Computed values

WPt2 (Immm) by SevenNet-l3i5 (machine-learned potential) → atomic volume 15.6 Å3/atom
Ni₄YSb₂ (P4₂/mnm, No. 136) by PET-OMat-S (machine-learned potential) → atomic volume 16.3 Å3/atom
Al₃Ni₂CoZr₃ (P6̄2m, No. 189) by BLYP → atomic volume 16.5 Å3/atom
Ge₂Si₂C (Imm2, No. 44) by r²SCAN → atomic volume 17.0 Å3/atom
SnGeSe₃ (P3̄1m, No. 162) by rev-vdW-DF2 → atomic volume 26.1 Å3/atom
ScTe₂ (C2/m, No. 12) by PET-MAD-S 1.6 (machine-learned potential) → atomic volume 27.3 Å3/atom
SrCaGeS4 (Fdd2) by GGA-PBEsol → atomic volume 25.7 Å3/atom
PtCo₄Ir (P3̄m1, No. 164) by GGA-PBEsol → atomic volume 12.1 Å3/atom
ordered Mg₁.₅Cd₀.₅TaPd₉ (I4mm, No. 107) by MACE-MPA-0 (machine-learned potential) → atomic volume 15.9 Å3/atom
Ti₂Nb₃ZrGe₄ (Amm2, No. 38) by r²SCAN → atomic volume 16.9 Å3/atom
GaAlSeSTe (Cc, No. 9) by r²SCAN → atomic volume 27.4 Å3/atom
Nb2IrSi2 (P4/mbm) by r²SCAN → atomic volume 15.1 Å3/atom